According to rev-vdW-DF2, SiCH2CHCH2 adsorbate on CoSi2(111), Si-terminated has a shortest bond from adsorbate Si to surface Si of 2.45 Å, a nearest-neighbour Si_ads–Co_surf distance of 2.48 Å, a maximum C-H bond length within the adsorbate of 1.10 Å, a longest carbon-carbon bond length in the adsorbate of 1.48 Å and a length of the C–Si bond in the adsorbed state of 1.94 Å.